ligand-exchange pathway from In(C<sub>2</sub>H<sub>5</sub>)F<sub>2</sub> + Zn(C<sub>2</sub>H<sub>5</sub>)<sub>2</sub> to In(C<sub>2</sub>H<sub>5</sub>)<sub>2</sub>F + Zn(C<sub>2</sub>H<sub>5</sub>)F in the gas phase by ωB97X-D3(BJ) → distance between the newly bonded In and C atoms in the first product 2.13 Å, In–C Mayer bond order in the first product (new bond) 1.01, q<sub>Hirshfeld</sub>(In) in product 1 0.65 e, Zn-F bond length in the second product (bond formed by the reaction) 1.76 Å, Mayer bond order of the new Zn-F bond in the second product 0.79, q<sub>Hirshfeld</sub>(Zn) in product 2 0.56 e